compound  symmetry  case  theory  theoretical band gap Eg [eV]
Sn24O47  Amm2  without spin polarization  DFT-r2SCAN  1.29
Cd2MgTe3  Cc  -  DFT-HSE06  2.13